Computed values

| compound | space group | case | method | remark | specific surface energy [J/m2] | expt. |
|---|---|---|---|---|---|---|
| Ga₂Al₂PAs₃ (112̄0) | R3m, No. 160 | 7.9 Å thick film | DFT-LDA | - | 0.87 | - |
| orthorhombic zinc germanium dinitride (100) | - | 10.8 Å thick film | MACE-MPA-0 (machine-learned potential) | - | 1.51 | - |
| Ga₂AlSb₃ (100) | I4̄m2, No. 119 | 4.4 Å thick film | DFT (PBE) | - | 0.39 | - |
| rock-salt scandium(III) nitride (001) | Fm3̄m, No. 225 | 11.2 Å thick film | DFT (PBE) | doubtful: it includes the strain energy of another functional's geometry | 1.14 | - |
| Na₅Cl₃I₂ (100) | C2/m, No. 12 | 12.3 Å thick film | DFT (PBE) | - | 0.22 | - |
| SnGeO4 | Cmmm | (100) surface, 9.7 Å film | DFT (PBEsol) | - | 1.24 | - |
| Zr₂CN (110) | P4/mmm, No. 123 | 4.7 Å thick film | DFT (PBE) | - | 1.56 | - |
| Hg₂Zn₃S₅ (112̄0) | R3m, No. 160 | 3.9 Å thick film | PET-OMat-S (machine-learned potential) | - | 0.17 | - |
| GaAl3S6 | Cm | (010) surface, 5.4 Å film | r2SCAN meta-GGA | doubtful: it includes the strain energy of another functional's geometry | 0.37 | - |
| WMoSi₄ (110) | Cmme, No. 67 | 3.9 Å thick film | PET-OMat-S (machine-learned potential) | - | 2.43 | - |
| Mg₃NiC₄ (010) | Immm, No. 71 | 4.3 Å thick film | SevenNet-0 (machine-learned potential) | - | 0.91 | - |
| TiAl₂N₃ (010) | Pmmn, No. 59 | 4.1 Å thick film | DFT (PBEsol) | - | 1.63 | - |
| HfTiN | Cmmm | (010) surface, 11.2 Å film | rev-vdW-DF2 | doubtful: it includes the strain energy of another functional's geometry | 2.92 | - |
| MgIn | P4/mmm | (110) surface, 14.0 Å film | DFT (PBE) | - | 0.55 | - |
| Ta₂Si (ditantalum silicide) | I4/mcm, No. 140 | (101) face, 7.9 Å thick film | r2SCAN meta-GGA | doubtful: it includes the strain energy of another functional's geometry | 2.73 | - |
| TiNbO₄ (010) | Cmmm, No. 65 | 10.1 Å thick film | r2SCAN meta-GGA | - | 0.70 | - |
| PdSe (palladium monoselenide) | P6₃/mmc, No. 194 | (112̄0) face, 5.7 Å thick film | r2SCAN meta-GGA | - | 0.56 | - |
| TaMoN (100) | P4/nmm, No. 129 | 7.7 Å thick film | r2SCAN meta-GGA | doubtful: it includes the strain energy of another functional's geometry | 3.42 | - |
| CoNi₂Si₆ (100) | I4/mmm, No. 139 | 5.7 Å thick film | DFT (PBE) | - | 1.49 | - |
| CuTiO₂ (112̄0) | R3̄m, No. 166 | 4.4 Å thick film | DFT (PBEsol) | - | 1.18 | - |
| rock-salt hafnium(IV) carbide (110) | - | 9.7 Å thick film | PET-MAD-S 1.6 (machine-learned potential) | - | 3.74 | HfC (phase not stated): mean surface energy = 2.13 J/m² (1723 K, multiphase equilibrium) |
| Ga2AlP3 | Imm2 | (100) surface, 7.7 Å film | DFT (PBE) | doubtful: it includes the strain energy of another functional's geometry | 0.82 | - |
| Si₂CGe (010) | Cm, No. 8 | 5.1 Å thick film | RPBE | doubtful: it includes the strain energy of another functional's geometry | 1.00 | - |
| α-elemental iron (110) | - | 3.9 Å thick film | DFT (PBE) | doubtful: it includes the strain energy of another functional's geometry | 2.50 | Fe (bcc, Im-3m): mean surface energy = 2.1 J/m² |